BiSbTe3 (P2/m), atomically thin sheet, 1 layer thick | PBE0@PBE | IP: 5.60 eV
Sb2Te3 (antimony tritelluride) (R-3m), atomically thin sheet, 2L | PBE+D3(BJ) | cleavage energy Ecl: 0.48 J m⁻²
MgS (P63mc) | PET-OMat-S (machine-learned potential) | E_f: -1.42 eV atom⁻¹ [observed: MgS (Fm-3m): formation enthalpy = -347 kJ/mol, or -1.8 eV/atom (298 K)]
ordered In0.5Ga0.5S (P-3m1), atomically thin sheet, 1 layer thick | r2SCAN+rVV10 (remark: doubtful) | IP: 6.42 eV
Pt6GaSn (P4/mmm) | GGA-PBEsol | DOS within ~0.4 eV of EF: 0.451 states/eV per atom
FeCoNi (C2/m), (1 0 0) facet, film thickness 5.9 Å | r²SCAN | calculated band gap: 0.00 eV
B2 CoTi, (1 1 0) facet, film thickness 4.2 Å | SevenNet-0 (machine-learned potential) | E_surf: 1.45 J m⁻²
AlZr (P-6m2), (11-20) facet, film thickness 10.8 Å | GGA-PBE | DOS within ~0.2 eV of EF: 0.790 states/eV per atom
stishovite (silicon dioxide), (0 0 1) facet, film thickness 5.4 Å | HSE06@PBE | CBM depth below vacuum: 3.20 eV [observed: SiO2 (amorphous): electron affinity = 0.9 eV (300 K, approximate)]
GaN (gallium(III) nitride), film with its surfaces parallel to the (110) planes, about 11 Å thick, with indium in place of the outermost gallium | PBE0@PBE | IP: 5.84 eV
Ni3Fe, film with its surfaces parallel to the (111) planes, about 10 Å thick, with palladium in place of the outermost nickel | revPBE (remark: doubtful) | spin polarisation of the electronic states near the Fermi level: -55.02 %
PbBi (P4/mmm), (1 1 0) facet, film thickness 7.3 Å | GGA-PBEsol | DOS within ~0.2 eV of EF: 0.582 states/eV per atom